Computed values

gas-phase dissociative ionization e⁻ + InMe(OH)2 → InMe(OH) + OH⁺ + 2 e⁻ by CCSD(T)//ωB97X-D3(BJ) (remark: not checked against measurements) -> thermochemical threshold energy at 0 K 16.73 eV
underdense amorphous InGaZnO4 of density 5.53 g/cm³, O atom (bonded to 3 In and 1 Ga; 2.68 Å from the defect) at an O vacancy (charge +2; the missing O was bonded to 2 In, 1 Ga and 1 Zn; nearest metals Ga at 2.2 Å, In at 2.3 Å, In at 2.6 Å, Zn at 3.7 Å and Zn at 3.7 Å) by r2SCAN (remark: such values missed their lab check; a learned potential made the glass; includes a lasting rearrangement of the glass) -> quadrupole coupling C_Q of ¹⁷O -3.00 MHz, field-gradient asymmetry η 0.53
amorphous oxide with a metal composition of In:Ga:Zn = 1:3:6, O atom (neighbours Zn at 1.90 Å (which has 4 O), Zn at 1.91 Å (4 O), In at 2.00 Å (4 O); 3.73 Å from the defect) at an O vacancy (charge +2; the missing O was bonded to 1 Ga and 2 Zn; nearest metals Ga at 1.8 Å, Zn at 2.6 Å, Zn at 3.0 Å, Zn at 3.3 Å and Zn at 3.5 Å) by LAK on r2SCAN geometries (remark: such values missed their lab check; a learned potential made the glass; includes a lasting rearrangement of the glass) -> quadrupole coupling C_Q of ¹⁷O 5.03 MHz, field-gradient asymmetry η 0.46
6-atom Cu cluster on Ru(0001), with a full layer of H in fcc hollows, energetically preferred flat adsorption geometry by r2SCAN+rVV10 -> shortest Cu-Cu distance within the cluster 2.48 Å, shortest distance to a surface H atom 1.88 Å, net Bader charge on the cluster 1.09 e, net Hirshfeld spin moment on the cluster 0.0 μB, adhesion energy against the free cluster frozen in this shape (positive if bound) 8.08 eV
Mo(110)-(2×1)-O (θ = 1/2, 3-fold hollow sites), Cl atom (in Cl4Mo; bonded to Mo, and to Mo of the surface) of reacted MoCl5 (split into Cl4Mo (on Mo and O) and Cl (on Mo)), coverage = 0.89/nm2 by RPBE ΔSCF on r2SCAN+rVV10 geometries (remark: not checked against measurements; other products may be lower) -> core-level Cl 2p3/2 binding-energy shift (relative to Cl bonded to H in gaseous HCl, after adding the adsorbate-free surface's work function) -3.79 eV
S substituting for Al at the Σ3 (111)[1-10] symmetric tilt grain boundary in CsCl-type RuAl, 1.62 solute atoms per nm² by PBEsol (remark: not checked against measurements) -> segregation energy from the same sort of site in bulk RuAl (negative if bound) (most stable site) -0.44 eV
HfO2 in the monoclinic P21/c phase with Si on 6.25% of cation sites, the dopants occupying adjacent cation planes in turn, planes perpendicular to the polar-phase b axis, σ = 0, Hf30Si2O64 supercell by HSE06 on r2SCAN+rVV10 geometries (remark: not checked against measurements) -> calculated band gap (counting any defect levels) 5.8 eV
gaseous FeCl2(CO)⁺, sextet, cation of: carbonyldichloroiron by B2GP-PLYP-D3(BJ)//ωB97X-D3(BJ) -> electronic energy of the quartet relative to the sextet 0.62 eV
a 5-atom Sn cluster on graphene, lowest form found, unreacted with the surface by r2SCAN+rVV10 (remark: this method missed its lab check) -> binding energy per atom against isolated adatoms (positive if bound) 2.13 eV, energy to detach one atom as an isolated adatom 2.67 eV, binding energy per atom against free atoms (positive if bound) 2.59 eV, energy to split into adsorbed clusters of 3 and 2 atoms 3.89 eV
Rh_6 cluster on the clean ZrN(100) surface, putative global minimum, unreacted with the surface by RPBE (remark: the same calculation in r2SCAN+rVV10 missed its lab check; the program warned about an electronic state) -> binding energy per atom against isolated adatoms (positive if bound) 0.43 eV, energy to detach one atom as an isolated adatom 0.28 eV, energy per atom relative to the bulk metal 0.62 eV, binding energy per atom against free atoms (positive if bound) 4.37 eV, energy to split into adsorbed clusters of 4 and 2 atoms 0.78 eV, energy to split into adsorbed clusters of 3 and 3 atoms 0.99 eV
gas-phase reaction Ti(OMe)3(OiPr) → Ti(OH)(OMe)3 + propene by CCSD(T)//PBE0-D3(BJ) (remark: not checked against measurements) -> reaction enthalpy at 298 K 71.9 kJ/mol
gaseous Ir(MeCp)2⁻, singlet, anion of: bis(methylcyclopentadienyl)iridium by ωB97X-D3(BJ) -> zero-point energy 6.014 eV
interstitial hydrogen in amorphous indium gallium zinc oxide (In:Ga:Zn = 5:1:3), mean across samples by HSE06 (relaxed in HSE06) + transition-state theory with r2SCAN prefactors (remark: a learned potential made the glass; the activation energy is too high, to judge by measurements) -> activation energy of the defect's diffusivity (charge +1, 100 to 400 °C) 1.37 eV
F-43m InAs host with tellurium incorporated at 3.12% of the arsenic lattice positions (5.6×10²⁰ cm⁻³), neutral dopants in a periodic supercell, lattice constants fixed at the undoped r2SCAN+rVV10 values, without SOC by r2SCAN (remark: the same calculation in HSE06 missed its lab check) -> rise of the absorption edge (undoped host with as many electrons in rigid bands) 1.426 eV, optical effective mass (undoped host with as many electrons in rigid bands) 0.237 m_e, unscreened plasma energy (undoped host with as many electrons in rigid bands) 1.80 eV
5-layer stack of WS2 in AbA BaB CbC BaB AbA stacking, registry given bottom first, anions in caps by r2SCAN+rVV10 -> spacing between the facing atomic planes of layers 1 and 2 (from the bottom) 3.135 Å, spacing between the facing atomic planes of layers 2 and 3 (from the bottom) 3.118 Å, spacing between the facing atomic planes of layers 3 and 4 (from the bottom) 3.118 Å, spacing between the facing atomic planes of layers 4 and 5 (from the bottom) 3.135 Å
added Sb atom in a-SiCN:H (H content 39 at.%), charge -1, Fermi level at the gap centre, ⟨lowest-energy site⟩ averaged over the simulation cells by r2SCAN (remark: not checked against measurements; the glass is a bond-switching model) -> solution energy (against bulk Sb) 1.53 eV, solution energy (against a free Sb atom) -1.01 eV
β-phase Si3N4 (0001) surface with areal densities of 6.0 NH2/nm² and 6.0 NH/nm², gain peak (mostly the Si-H stretch of SiH3 bonded to N; the lower in wavenumber of 2 such) in the infrared difference spectrum (after less before, reacting groups only, field normal to the surface, 20 cm-1 line width) of the step N-H* + SiH3(NiPr2) → N-SiH3* + HNiPr2, 1.5 nm² supercell by r2SCAN+rVV10 (remark: not checked against measurements; the product may have lower forms) -> infrared intensity gained (per cell, as that of one line of the same height) 8.6 km/mol
GaN (P63mc) with Mg on 6.25% of the Ga sites (2.7×10²¹ cm⁻³), periodic array of neutral dopants, at the undoped r2SCAN lattice, no spin-orbit coupling by r2SCAN (remark: not checked against measurements; the Fermi level is uncertain) -> Fermi level below the valence band edge 0.180 eV, Fermi level below the conduction band edge 2.586 eV
an O vacancy near the interface of amorphous SiO2 on amorphous InGaZnO4, 3.0 Å into the amorphous SiO2 from interface 2, at a site bonded to 2 Si by HSE06 (remark: one site in one model; one charge is only metastable; not converged with the cell's size; this method missed its lab check) -> transition level above valence band of amorphous InGaZnO4 (+2/+1) 5.83 eV, transition level below conduction band of amorphous InGaZnO4 (+2/+1) -3.20 eV, transition level above valence band of amorphous SiO2 (+2/+1) 6.79 eV, transition level below conduction band of amorphous SiO2 (+2/+1) 0.69 eV, transition level above valence band of amorphous InGaZnO4 (+2/0) 4.15 eV, transition level below conduction band of amorphous InGaZnO4 (+2/0) -1.53 eV
B3 AlAs, Ni interstitial, neutral charge state by PBEsol (remark: rough, as an atom is too loosely held to be harmonic) -> on-site force constant of Ni (softest direction) 1.2 eV/Å², on-site force constant of Ni (intermediate direction) 5.4 eV/Å², on-site force constant of Ni (stiffest direction) 5.4 eV/Å²
ruthenium impurity at the asymmetric Σ9 CSL boundary on (111)/(-1-15), tilted about [1-10], in fcc Cu, solute concentration at the boundary of 1 atom/1.00 nm² by RPBE (remark: only its sign in r2SCAN was checked against measurements) -> Rice-Wang change in the work of separation per solute atom (negative if embrittling) (solute left where the cleavage finds it) 0.44 eV
Σ13 (320)[001] symmetric tilt grain boundary in rock-salt HfN by PBEsol + spin-orbit coupling + Landauer transport (remark: the same calculation in r2SCAN missed its lab check on pure metals' clean boundaries) -> specific resistance 0.994 fΩ m², mean electron reflection probability 52.6 %, Landauer conductance per area 0.5292 ×10¹⁵ S/m²
monoclinic ZrO2 (P21/c, No. 14), H interstitial neighboring C at the O position, charge state +1, at the O site coordinated by 3 Zr at 2.05–2.16 Å by r2SCAN (remark: such values missed their lab check) -> initial-state O 1s binding-energy shift from the perfect crystal (one atom 1.9 Å from the defect's centre) 1.78 eV, initial-state O 1s binding-energy shift from the perfect crystal (one atom 2.6 Å from the defect's centre) -0.06 eV, initial-state O 1s binding-energy shift from the perfect crystal (one atom 2.7 Å from the defect's centre) 0.40 eV, initial-state O 1s binding-energy shift from the perfect crystal (one atom 2.8 Å from the defect's centre, the lower in value of 2 sorts there) 0.15 eV, initial-state O 1s binding-energy shift from the perfect crystal (one atom 2.8 Å from the defect's centre, the higher in value of 2 sorts there) 0.23 eV, initial-state O 1s binding-energy shift from the perfect crystal (one atom 2.9 Å from the defect's centre) 0.26 eV
monoclinic (P21/c) HfO2 with Be on 3.12% of the cation sites and compensating vacancies on 1.56% of the O sites, clamped to the polar phase's (001) plane at -2% biaxial strain, in its own lowest orientation, one quasi-random Hf31BeO63 cell by LDA (remark: not checked against measurements) -> shortest edge of the pseudocubic cell 4.892 Å, middle edge of the pseudocubic cell 5.078 Å, longest edge of the pseudocubic cell 5.284 Å
amorphous oxide with a metal composition of In:Ga:Zn = 1:2:1, Ga atom (bonded to 4 O; 3.39 Å from the defect) at an O vacancy holding one H (charge +1; as H on metal; the missing O was bonded to 3 Ga; nearest metals Ga at 1.9 Å, Ga at 2.3 Å, Ga at 2.3 Å, Zn at 2.5 Å and Ga at 3.4 Å) by r2SCAN (remark: such values missed their lab check; a learned potential made the glass) -> quadrupole coupling C_Q of ⁷¹Ga 9.8 MHz, field-gradient asymmetry η 0.61
Ni(acac)2 + AlH3 → NiH(acac) + AlH2(acac) (ligand exchange, gas phase), acac: acetylacetonate by ωB97X-D3(BJ) -> Ni-H distance (new bond in the first product) 1.53 Å, Ni-H Mayer bond order (new bond in the first product) 0.98, Hirshfeld charge on the Ni in the first product 0.32 e, Al-O distance (new bond in the second product) 1.84 Å, Al-O Mayer bond order (new bond in the second product) 1.38, Hirshfeld charge on the Al in the second product 0.41 e
wurtzite AlN (P63mc), C on Al's site, charge 0, spin 1/2, about Cs symmetry, nucleus: N with 1 C at 1.48 Å and 3 Al at 1.94 to 2.03 Å, 1.48 Å from the atom with the most spin by DD-PBE0 on HSE06 geometries -> isotropic ¹⁴N hyperfine coupling a -3.54 MHz, axial ¹⁴N hyperfine coupling b (A∥ = a + 2b) 1.91 MHz, quadrupole coupling eQVzz/h of ¹⁴N 3.24 MHz, net spin on the atom (in its Voronoi cell) 0.030 electrons
S at the coincidence interface of Cu(111) with Ta-terminated WC-type TaN(0001), one solute atom per 0.66 nm², matched at 4:3 surface cells, rotated by 30°, TaN strained by -0.6% and -0.6% by RPBE (remark: the same calculation in r2SCAN missed its lab check; an idealized interface, with no sites tried inside the TaN; the conductor would break within itself first) -> Rice-Wang change in the work of separation per solute atom (negative if embrittling) (solute on the Cu fracture surface) -0.92 eV
SiFI2(a) → SiFI(a) + I(a) on NiSi(111)-Ni/Si by harmonic transition-state theory on r2SCAN+rVV10//rev-vdW-DF2 (remark: the same calculation in rev-vdW-DF2 missed its lab check on barriers) -> log10 of the forward rate constant in s⁻¹ (200 °C) 11.8, log10 of the forward rate constant in s⁻¹ (300 °C) 12.0, log10 of the forward rate constant in s⁻¹ (400 °C) 12.1
fluorinated β-Ga2O3 (010) surface with an F coverage of 11.6 nm⁻², reaction Ga* + 3 F* + SiH4(g) → Ga vacancy + GaHF2(g) + SiH3F(g) at a top Ga atom (originally bonded to 3 F and 2 O), surface unit cell of 1.37 nm² by rev-vdW-DF2//r2SCAN+rVV10 (remark: r2SCAN+rVV10 missed its lab check on which materials etch; the surface is metastable, as it has a lower form) -> overall reaction energy per atom removed 3.14 eV
otherwise bare Si(001)-2×1 with a single-atomic-layer Ge termination, reaction SiH2CH3* → SiH(CH3)* + H* (decomposition of an adsorbed fragment; the group's H moves to a surface Ge atom that is three or more bonds from its site, and its Si atom bonds to a surface Ge atom that is two bonds from its site) at the two atoms of one dimer (Ge-SiH2CH3 and Ge-H), surface cell area 2.36 nm² by RPBE//r2SCAN+rVV10 (remark: not checked against measurements) -> reaction energy (to the product, at the best site found) 0.02 eV
O vacancy with added F near the interface of SiO2 on Si0.75Ge0.25(001) strained to Si, 1.8 Å into the a-SiO2 from interface 1 by r2SCAN (remark: one site in one model; its depth differs with its charge; the same calculation in HSE06 missed its lab check) -> transition level above valence band of Si0.75Ge0.25 (+1/0) 0.27 eV